Relaxed structures from a DFT study of Rh(C2H4)2Cp adsorbed on Rh(211) precovered with 7.3 CO per nm²

They can include metastable forms and reference structures, such as a clean host or a free molecule. Learned potentials proposed many of the starting structures, and made any amorphous part.

A slab (C22H13O13Rh121), relaxed in rev-vdW-DF2 with the first 60 atoms held:
169
Lattice="13.4753 0 0 -2.6951 13.2031 0 0 0 27.5" pbc="T T F"
Rh 6.738 0 6
Rh -0.27 1.32 6
Rh 6.199 2.641 6
Rh -0.808 3.961 6
Rh 5.66 5.281 6
Rh -1.347 6.601 6
Rh 5.121 7.922 6
Rh -1.887 9.242 6
Rh 4.582 10.562 6
Rh -2.426 11.883 6
Rh 2.156 0.44 6.778
Rh 8.624 1.76 6.778
Rh 1.617 3.081 6.778
Rh 8.085 4.401 6.778
Rh 1.078 5.721 6.778
Rh 7.546 7.042 6.778
Rh 0.539 8.362 6.778
Rh 7.007 9.682 6.778
Rh 0 11.002 6.778
Rh 6.468 12.323 6.778
Rh 11.05 0.88 7.556
Rh 4.043 2.2 7.556
Rh 10.511 3.521 7.556
Rh 3.504 4.841 7.556
Rh 9.972 6.161 7.556
Rh 2.965 7.482 7.556
Rh 9.433 8.802 7.556
Rh 2.426 10.122 7.556
Rh 8.894 11.443 7.556
Rh 1.887 12.763 7.556
Rh 0 0 8.334
Rh 6.468 1.32 8.334
Rh -0.539 2.641 8.334
Rh 5.929 3.961 8.334
Rh -1.078 5.281 8.334
Rh 5.39 6.601 8.334
Rh -1.617 7.922 8.334
Rh 4.851 9.242 8.334
Rh -2.156 10.562 8.334
Rh 4.312 11.883 8.334
Rh 8.894 0.44 9.112
Rh 1.887 1.76 9.112
Rh 8.355 3.081 9.112
Rh 1.347 4.401 9.112
Rh 7.816 5.721 9.112
Rh 0.808 7.042 9.112
Rh 7.277 8.362 9.112
Rh 0.27 9.682 9.112
Rh 6.738 11.002 9.112
Rh -0.269 12.323 9.112
Rh 4.312 0.88 9.89
Rh 10.78 2.2 9.89
Rh 3.773 3.521 9.89
Rh 10.241 4.841 9.89
Rh 3.234 6.161 9.89
Rh 9.702 7.482 9.89
Rh 2.695 8.802 9.89
Rh 9.163 10.122 9.89
Rh 2.156 11.443 9.89
Rh 8.624 12.763 9.89
Rh 13.199 1.322 10.64
Rh 6.184 2.636 10.646
Rh 12.648 3.958 10.65
Rh 5.649 5.274 10.63
Rh 5.11 7.918 10.643
Rh 11.578 9.238 10.644
Rh 6.716 0.002 10.665
Rh 12.105 6.596 10.67
Rh 4.565 10.562 10.654
Rh 11.043 11.88 10.652
Rh 2.136 0.44 11.416
Rh 8.587 1.759 11.423
Rh 1.605 3.089 11.402
Rh 8.077 4.402 11.407
Rh 1.054 5.713 11.429
Rh 7.525 7.029 11.394
Rh 0.527 8.347 11.401
Rh 6.979 9.68 11.412
Rh -0.036 10.989 11.425
Rh 6.443 12.32 11.408
Rh 11.056 0.866 12.171
Rh 4.042 2.195 12.192
Rh 10.518 3.552 12.222
Rh 3.492 4.834 12.18
Rh 9.975 6.169 12.201
Rh 2.963 7.475 12.202
Rh 9.447 8.801 12.182
Rh 2.432 10.121 12.198
Rh 8.884 11.454 12.195
Rh 1.877 12.763 12.207
Rh 12.922 2.68 12.948
Rh 5.952 3.962 12.972
Rh 5.39 6.562 12.956
Rh -1.603 7.914 13.043
Rh 13.429 0.001 13.064
Rh 12.381 5.295 13.084
Rh 4.817 9.202 13.071
Rh 11.325 10.523 13.125
Rh 4.263 11.896 13.057
Rh 6.454 1.353 13.174
Rh 8.885 0.427 13.733
Rh 1.827 1.802 13.731
Rh 7.794 5.722 13.686
Rh 0.775 7.02 13.726
Rh 7.269 8.335 13.702
Rh 0.267 9.657 13.686
Rh -0.31 12.301 13.746
Rh 8.357 3.076 13.779
Rh 1.262 4.399 13.822
Rh 6.668 10.984 13.832
Rh 10.802 2.156 14.48
Rh 3.759 3.542 14.507
Rh 3.291 6.149 14.534
Rh 9.65 7.506 14.514
Rh 9.114 10.123 14.503
Rh 4.205 0.868 14.608
Rh 10.18 4.898 14.573
Rh 2.708 8.779 14.574
Rh 2.092 11.387 14.567
Rh 8.597 12.782 14.607
C 1.005 0.274 14.822
C 5.929 9.32 14.87
C 5.304 12.166 14.876
C 6.094 1.436 15.13
C 10.992 10.401 15.104
C 9.19 2.565 15.566
H -0.384 3.404 15.643
Rh -1.295 6.768 15.564
C 4.521 4.966 15.682
C 0.423 4.146 15.753
H -0.083 9.316 15.831
O 0.775 0.24 15.988
C 11.459 1.004 16.021
C 3.491 2.221 15.998
C 3.279 7.446 16.036
O 5.692 9.157 16.024
C 8.467 11.384 15.996
O 5.005 12.177 16.024
C 1.251 12.561 15.982
C 2.731 10.204 16.059
O -1.949 10.536 16.145
O 6.497 1.652 16.206
H 1.293 3.684 16.249
C 8.681 5.405 16.243
H 7.859 4.693 16.314
C 8.463 6.858 16.254
H 7.469 7.304 16.311
H 1.085 7.974 16.344
C 0.063 8.334 16.307
C -0.006 5.35 16.497
O 5.295 5.099 16.553
O 8.875 2.497 16.698
C 10.01 5.154 16.728
C 9.656 7.478 16.733
H 0.852 5.916 16.887
O 3.141 2.227 17.114
C 10.628 6.429 17.079
H 9.695 8.492 17.133
O 8.227 11.151 17.119
O 0.834 12.445 17.068
O 11.7 1.17 17.152
H 10.323 4.224 17.2
O 3.405 7.43 17.201
O 2.934 10.258 17.205
H -0.673 5.06 17.328
C -0.806 7.983 17.333
H -1.631 8.645 17.59
H 11.132 6.471 18.045
H -0.451 7.327 18.131

A slab (C22H13O13Rh121), relaxed in rev-vdW-DF2 with the first 60 atoms held:
169
Lattice="13.4753 0 0 -2.6951 13.2031 0 0 0 27.5" pbc="T T F"
Rh 6.738 0 6
Rh -0.27 1.32 6
Rh 6.199 2.641 6
Rh -0.808 3.961 6
Rh 5.66 5.281 6
Rh -1.347 6.601 6
Rh 5.121 7.922 6
Rh -1.887 9.242 6
Rh 4.582 10.562 6
Rh -2.426 11.883 6
Rh 2.156 0.44 6.778
Rh 8.624 1.76 6.778
Rh 1.617 3.081 6.778
Rh 8.085 4.401 6.778
Rh 1.078 5.721 6.778
Rh 7.546 7.042 6.778
Rh 0.539 8.362 6.778
Rh 7.007 9.682 6.778
Rh 0 11.002 6.778
Rh 6.468 12.323 6.778
Rh 11.05 0.88 7.556
Rh 4.043 2.2 7.556
Rh 10.511 3.521 7.556
Rh 3.504 4.841 7.556
Rh 9.972 6.161 7.556
Rh 2.965 7.482 7.556
Rh 9.433 8.802 7.556
Rh 2.426 10.122 7.556
Rh 8.894 11.443 7.556
Rh 1.887 12.763 7.556
Rh 0 0 8.334
Rh 6.468 1.32 8.334
Rh -0.539 2.641 8.334
Rh 5.929 3.961 8.334
Rh -1.078 5.281 8.334
Rh 5.39 6.601 8.334
Rh -1.617 7.922 8.334
Rh 4.851 9.242 8.334
Rh -2.156 10.562 8.334
Rh 4.312 11.883 8.334
Rh 8.894 0.44 9.112
Rh 1.887 1.76 9.112
Rh 8.355 3.081 9.112
Rh 1.347 4.401 9.112
Rh 7.816 5.721 9.112
Rh 0.808 7.042 9.112
Rh 7.277 8.362 9.112
Rh 0.27 9.682 9.112
Rh 6.738 11.002 9.112
Rh -0.269 12.323 9.112
Rh 4.312 0.88 9.89
Rh 10.78 2.2 9.89
Rh 3.773 3.521 9.89
Rh 10.241 4.841 9.89
Rh 3.234 6.161 9.89
Rh 9.702 7.482 9.89
Rh 2.695 8.802 9.89
Rh 9.163 10.122 9.89
Rh 2.156 11.443 9.89
Rh 8.624 12.763 9.89
Rh 13.192 1.305 10.64
Rh 6.189 2.644 10.647
Rh -0.808 3.957 10.633
Rh 5.646 5.283 10.636
Rh 12.113 6.617 10.626
Rh 4.579 10.56 10.646
Rh 4.043 13.2 10.634
Rh 5.098 7.921 10.661
Rh 11.579 9.242 10.652
Rh 11.043 11.885 10.663
Rh 2.142 0.454 11.444
Rh 8.613 1.759 11.397
Rh 1.593 3.08 11.427
Rh 8.054 4.404 11.428
Rh 1.063 5.718 11.423
Rh 7.52 7.031 11.384
Rh 0.5 8.372 11.438
Rh 6.985 9.677 11.415
Rh -0.021 11 11.423
Rh 6.458 12.299 11.413
Rh 11.076 0.863 12.183
Rh 4.017 2.22 12.196
Rh 10.486 3.52 12.203
Rh 3.511 4.816 12.233
Rh 9.961 6.144 12.183
Rh 2.951 7.493 12.205
Rh 9.434 8.8 12.187
Rh 2.416 10.113 12.191
Rh 8.892 11.426 12.219
Rh 1.893 12.78 12.19
Rh 6.492 1.309 12.991
Rh 12.92 2.632 13.035
Rh 12.344 5.28 13.001
Rh 5.377 6.567 12.96
Rh 11.308 10.541 12.985
Rh 4.288 11.904 12.967
Rh 5.912 3.936 13.055
Rh -1.597 7.89 13.125
Rh 4.806 9.238 13.103
Rh 10.757 13.189 13.136
Rh 8.868 0.431 13.672
Rh 8.331 3.043 13.685
Rh 7.247 8.335 13.682
Rh 7.747 5.705 13.768
Rh 0.809 7.049 13.766
Rh 0.225 9.666 13.849
Rh -0.281 12.321 13.768
Rh 1.896 1.797 13.871
Rh 1.278 4.404 13.93
Rh 6.648 10.989 13.896
Rh 4.358 0.896 14.486
Rh 10.713 2.127 14.511
C -0.679 4.026 14.511
Rh 3.202 6.208 14.507
Rh 9.604 7.441 14.468
Rh 9.189 10.096 14.491
Rh 2.167 11.432 14.521
Rh 3.895 3.519 14.638
Rh 10.076 4.777 14.61
Rh 2.734 8.845 14.64
Rh 8.5 12.743 14.588
C 5.934 9.325 14.896
C -1.927 12.545 14.877
C 11.527 7.502 15.049
Rh 6.487 2.587 15.364
C 1.259 5.837 15.4
C 1.369 2.111 15.616
O 12.122 3.953 15.551
C -0.146 9.839 15.659
C 7.087 11.81 15.689
C 7.148 5.688 15.822
C 1.295 12.685 15.842
H 4.334 13.096 15.796
H 6.128 6.066 15.916
C 11.321 0.959 16.016
C 3.391 7.553 16.021
O 5.781 9.055 16.046
C 2.986 10.349 15.999
O -2.188 12.445 16.024
C 8.274 6.572 16.122
O -1.437 7.386 16.105
C 7.488 4.314 16.282
C 9.583 9.868 16.288
C 6.792 0.691 16.503
H 8.772 1.541 16.468
C 8.97 4.357 16.476
C 9.4 5.724 16.504
O 0.916 5.85 16.534
H 8.095 7.571 16.53
O 1.055 2.242 16.72
C 3.731 4.255 16.708
C 4.206 2.93 16.756
O -0.362 9.964 16.782
O 6.711 11.774 16.799
C 7.764 1.608 16.883
H 4.424 5.074 16.913
H 3.55 2.103 17.028
H 9.509 3.58 17.019
H 2.692 4.458 16.968
H 10.275 6.089 17.045
O 0.897 12.7 16.954
H 5.933 0.503 17.149
H 5.242 2.768 17.098
O 3.369 10.51 17.092
O 11.556 1.076 17.158
H 6.956 4.072 17.225
O 3.642 7.454 17.161
O 9.829 9.74 17.41
H 7.68 2.136 17.836
